We ran r²SCAN+SOC on iridium substituting for platinum (next to 4 Ge, 3 Pd and 3 Pt) in PdPt₂NiGe₂ in P3m1, No. 156 (1/12 substitution) and found that its DOS near EF (about ±0.4 eV) is 0.352 states/eV per atom. When titanium substituting for niobium in NbRh in P4/mmm, No. 123 (1/16 substitution) is calculated with HSE06 hybrid DFT, the DOS near EF (about ±0.4 eV) is 0.683 states/eV per atom. We ran MS1 on vanadium substituting for indium in β-W-type Nb₃In (1/8 substitution) (remark: doubtful: it includes the strain energy of another functional's geometry) and found that its substitutional energy is -0.19 eV. We ran r²SCAN+SOC on TiZnIn₂ in P4/mmm, No. 123 and found that its DOS near EF (about ±0.4 eV) is 0.363 states/eV per atom.